r²SCAN+rVV10 predicts that hydroxylated MgO(111), with 13.1 bridging OH per nm², after replacing 9.8 OH per nm² by Br (0.92 nm² cell) (remark: a rebuilt layer, which a real surface needn't reach; from a provisional projection) has an average ICOHP of the Br-Mg bonds for added Br coordinated to 3 Mg of -1.21 eV and a mean Br-Mg bond order (ICOBI) for added Br bonded to 3 Mg of 0.17.